PET-OMAD-S (machine-learned potential) run on orthorhombic PdAg2ZnAl4 (space group Amm2, No. 38), (0 1 0)-oriented surface, 4.5 Å thick film finished: surface energy γ = 1.2 J m⁻²
DFT (LDA) run on KF, (001) film, about 14 Å thick, with Rb for the outermost K finished: E_vac − E_CBM = 0.9 eV
DFT-r2SCAN run on trigonal WMoS3Se (space group P3m1, No. 156), Fe atom occupying a Mo lattice site, 1 of 4 replaced (remark: doubtful: it includes the strain energy of another functional's geometry) finished: substitution energy = 2.9 eV
HSEsol run on MgHgSeTe (space group R3m) finished: theoretical largest energy gap near the Fermi level = 0.972 eV, theoretical highest occupied to lowest unoccupied eigenvalue gap = 0.972 eV
PBE+SOC run on tetragonal TaNbSe8 (space group P422, No. 89) (remark: doubtful: it includes the strain energy of another functional's geometry) finished: formation energy = -0.5 eV atom⁻¹
DFT-r2SCAN run on trigonal Nb2CN (space group P3m1, No. 156), Ta atom occupying a Nb lattice site (site 1 of 6), 16.7% Ta-doped finished: density of electronic states g(E) within roughly 0.4 eV on either side of the Fermi level = 0.378 states/eV per atom
DFT-r2SCAN run on Bi3Sb2AsSe3Te6, atomically thin sheet finished: formation energy = -0.2 eV atom⁻¹
MS2 run on CdSbS2Cl (space group Pnma), (001) surface, 19.2 Å film finished: E_vac − E_CBM = 4.5 eV